| Crystal | Symmetry | System | Theory | Remark | Result |
|---|---|---|---|---|---|
| full-Heusler Fe2NbAl | Fm-3m | - | r2SCAN | - | average volume per atom 12.7 Å3/atom |
| monoclinic SrCa₃N₂F₂ | P2/c | - | r²SCAN for the defects, against the other code's G0W0 band edges | - | p-type Fermi-level pinning energy relative to the G₀W₀ valence band maximum 1.30 eV |
| YRhGe2 | Cmcm | (131) surface | r2SCAN | on (131), next to Rh | H₂ dissociation barrier relative to the adsorbed molecule at the r2SCAN level 0.13 eV; energy of the H₂ dissociation transition state with the r2SCAN functional -0.08 eV |
| Zr3Ti3W4Se17S3 | P3 | (0001) surface | r²SCAN+rVV10 | - | specific surface energy 0.15 J/m² |